When a (012) slab of monoclinic Ba7Sr5Mo4N16 (#4) is calculated with r2SCAN (remark: may be polar), the surface energy is 0.9 J/m².
When a (111) slab of tetragonal Zr3Si (#86) is calculated with r2SCAN+rVV10, the surface energy is 2.2 J/m².
We ran r2SCAN on the (110) surface of Sc5Ge2 (C2/c) and found that its surface energy is 1.4 J/m².
When a (100) slab of tetragonal NaTbO2 (#141) is calculated with r2SCAN, the surface energy is 0.8 J/m².
When a (100) slab of tetragonal SnGe3 (#115) is calculated with r2SCAN+rVV10, the surface energy is 1.1 J/m².
We ran r2SCAN on a (112) slab of tetragonal LaAu4 (#139) and found that its surface energy is 0.9 J/m².
We ran r2SCAN on the (11-1) surface of Cd2Si2AsP3 (C2) and found that its surface energy is 0.8 J/m².
When a (001) slab of monoclinic Ti5Rh6Ge (#10) is calculated with r2SCAN, the surface energy is 1.7 J/m².
We ran r2SCAN on the (10-1) surface of La2MgIrO6 (P21/c) and found that its surface energy is 1.5 J/m².
We ran r2SCAN on a (212) slab of tetragonal ErPt2Cu (#123) and found that its surface energy is 1.6 J/m².
When a (11-24) slab of hexagonal ZrBeB (#194) is calculated with r2SCAN, the surface energy is 2.8 J/m².
We ran r2SCAN on the (11-23) surface of GdNi3AlB (P6/mmm) and found that its surface energy is 1.9 J/m².
When a (301) slab of tetragonal NbW8 (#139) is calculated with r2SCAN, the surface energy is 3.4 J/m².
We ran r2SCAN+rVV10 on a (211) slab of cubic LuB12 (#225) and found that its surface energy is 3.3 J/m².
When the (311) surface of KPd2 (Fd-3m) is calculated with r2SCAN, the surface energy is 0.8 J/m².
When a (20-21) slab of hexagonal Sr3FeN3 (#176) is calculated with r2SCAN, the surface energy is 0.8 J/m².
When the (001) surface of BaCu2S2 (Pnma) is calculated with r2SCAN+rVV10 (remark: perhaps lowered by a distortion), the surface energy is 0.8 J/m².
We ran r2SCAN on the (111) surface of WMo (Cmmm) and found that its surface energy is 3.3 J/m².
We ran r2SCAN on a (100) slab of tetragonal LaNi4Zn8 (#139) (spin-paired calculation) and found that its surface energy is 1.2 J/m².
We ran r2SCAN+rVV10 on the (100) surface of Ga3Mo(NO2)4(NO3)16 (P1) (remark: perhaps lowered by a distortion) and found that its surface energy is 0.2 J/m².
When a (100) slab of orthorhombic Pd6Au5Bi (#71) is calculated with RPBE, the surface energy is 0.8 J/m².
We ran PBEsol on the (01-15) surface of MoB3 (R-3m) and found that its surface energy is 3.5 J/m².
We ran r2SCAN+rVV10 on a (010) slab of orthorhombic Zr4BN3 (#63) and found that its surface energy is 1.8 J/m².
When a (10-17) slab of rhombohedral ScHf4N5 (#166) is calculated with r2SCAN, the surface energy is 1.8 J/m².